Simulation summary

- orthorhombic Co2O3F in Cmcm, no. 63: r2SCAN+U states at the Fermi level 0.020 per eV per atom
- tetragonal CPO2NF2 in I-4, no. 82: r2SCAN+rVV10 shifted to the HSE06 gap refractive index at 589 nm (across c) 1.60, refractive index at 589 nm (along c) 1.41
- NaLiTcO4 in Cmcm: r2SCAN shifted to the HSE06 gap calculated onset above band gap 0.55 eV, onset of direct absorption at 10 per μm 2.99 eV, direct absorption at 589 nm 0.46 per μm, efficiency of an ideal solar cell 0.5 μm thick by direct absorption 5.2 %
- KNaRuCl6 in P-31c: r2SCAN+rVV10 energy above hull 58 meV/atom, cohesive energy 3.26 eV/atom, density 2.53 g/cm³
- monoclinic TaS4 in C2/c, no. 15: r2SCAN+rVV10 bulk over shear modulus 2.09, longitudinal sound speed 2.90 km/s, transverse sound speed 1.57 km/s, mean sound speed 1.75 km/s, Debye temperature 185 K, minimum lattice thermal conductivity 0.42 W/(m K)
- monoclinic UCd2Tl2O6 in C2/m, no. 12: r2SCAN with spin–orbit coupling valence spin splitting 0.00 meV, valence spin splitting coefficient α 0.00 eV Å, conduction spin splitting 0.00 meV, conduction spin splitting coefficient α 0.00 eV Å
- monoclinic PuPtCd2O6 in C2/m, no. 12: DFT-r2SCAN net moment 0.0 μB/atom
- orthorhombic MgCuBaTe3 in Cmcm, no. 63: r2SCAN+rVV10 volume 29 Å³/atom
- monoclinic NpK2SbTe4 in P2/m, no. 10: r2SCAN+rVV10 volume 36 Å³/atom
- orthorhombic RhNi3Y4 in Pmm2, no. 25: DFT-r2SCAN width of hyperbolic range 0.00 eV, mean interband ε2 from 800 to 2500 nm 28
- tetragonal Ga4Ir3CoCa2 in P-4m2, no. 115: DFT-r2SCAN nearest neighbours (Co–Ga) 2.45 Å, nearest neighbours (Ir–Ga) 2.45 Å, nearest neighbours (Ca–Ga) 3.22 Å
- tetragonal Cd2TlNaO4 in I4/mmm, no. 139: DFT-r2SCAN mean electron mass 0.20 m_e
- Nd2NiGa12 in P4/nbm: DFT-r2SCAN nearest neighbours (Ga–Ga) 2.44 Å, nearest neighbours (Ni–Ga) 2.48 Å, nearest neighbours (Nd–Ga) 3.15 Å
- orthorhombic SnBa3TeS4 in Cmcm, no. 63, Mössbauer hyperfine parameters of 119Sn: r2SCAN+rVV10 isomer shift against CaSnO3 or SnO2 (Sn) 1.19 mm/s, quadrupole splitting (Sn) -0.15 mm/s, field gradient Vzz (Sn) 1.75 ×10²¹ V/m², field gradient's asymmetry (Sn) 0.53
- Fe2CoRh in P4/mmm: DFT-r2SCAN shear modulus 94.2 GPa, Young's modulus 245 GPa, Poisson ratio 0.30, density 9.14 g/cm³, hydrostatic bulk modulus 203 GPa, universal anisotropy index 0.86
- CaBi2TiO6 in R3: r2SCAN shifted to the HSE06 gap with spin–orbit coupling refractive index at long wavelengths 2.37, electronic permittivity 5.63, refractive index at 589 nm 2.50, birefringence at long wavelengths 0.125, birefringence at 589 nm 0.164, Abbe number 14
- tetragonal IrNiFe2 in I4/mmm, no. 139: DFT-r2SCAN states at Fermi level with spin-orbit coupling 0.60 per eV per atom, cohesive energy with spin-orbit coupling 5.15 eV/atom
- rhombohedral Sn2SrP2 in R-3m, no. 166: r2SCAN+rVV10 states at the Fermi level 0.029 per eV per atom
- orthorhombic Ir2NbYSb2 in Pmn21, no. 31: DFT-r2SCAN elastic constant (C11) 243 GPa, elastic constant (C12) 96.1 GPa, elastic constant (C13) 101 GPa, elastic constant (C22) 220 GPa, elastic constant (C23) 92.7 GPa, elastic constant (C33) 238 GPa
- tetragonal Pt15Mn4Hf in P4/mmm, no. 123: DFT-r2SCAN mean Bader charge (Hf) 2.00 e, mean Bader charge (Mn) 1.12 e, mean Bader charge (Pt) -0.43 e
- Nb2RuPt in P4/mmm: DFT-r2SCAN nearest neighbours (Nb–Pt) 2.80 Å, nearest neighbours (Nb–Ru) 2.80 Å
- tetragonal GdCaON in P4/mmm, no. 123: DFT-r2SCAN energy of formation -2.4 eV/atom
- triclinic W2CuDyO8 in P-1, no. 2: DFT-r2SCAN hole mass (at 14° from b) 2.4 m_e, hole mass (at 6° from the normal to the bc plane) 3.7 m_e, hole mass (at 7° from c) 9.1 m_e
- tetragonal BeLi2I4 in I-42m, no. 121: r2SCAN+rVV10 shear modulus 5.9 GPa, Young's modulus 15.5 GPa, Poisson ratio 0.31, density 3.83 g/cm³, hydrostatic bulk modulus 13.2 GPa, universal anisotropy index 1.5
- orthorhombic Al2BaSe4 in Cccm, no. 66: r2SCAN+rVV10 bulk over shear modulus 1.71, longitudinal sound speed 3.75 km/s, transverse sound speed 2.15 km/s, mean sound speed 2.39 km/s, Debye temperature 233 K, minimum lattice thermal conductivity 0.48 W/(m K)
- orthorhombic In4CuSr in Cmcm, no. 63: DFT-r2SCAN elastic constant (C44) 21.7 GPa, elastic constant (C55) 37.9 GPa, elastic constant (C66) 21.4 GPa
- monoclinic Ag2SiSe3 in P21/c, no. 14: DFT-r2SCAN energy above hull 18 meV/atom, cohesive energy 3.33 eV/atom, density 5.46 g/cm³
- trigonal Bi2SmLi3 in P-3m1, no. 164: DFT-r2SCAN resistivity times mean free path along worst axis 783 ×10⁻¹⁶ Ω m²
- Cs2Rb2RhO4 in C2/m: DFT-r2SCAN bulk modulus 31 GPa
- monoclinic V2HfLi3S6 in C2/m, no. 12: DFT-r2SCAN distance to the next valence band of its spin 0.09 eV
- Cr3Ir5 in Amm2: DFT-r2SCAN bulk modulus 261 GPa
- monoclinic ditantalum pentoxide (Ta2O5) in Cm, no. 8: DFT-r2SCAN electron mass (along b) 2.5 m_e, electron mass (at 13° from c) 3.3 m_e, electron mass (at 13° from the normal to the bc plane) 5.8 m_e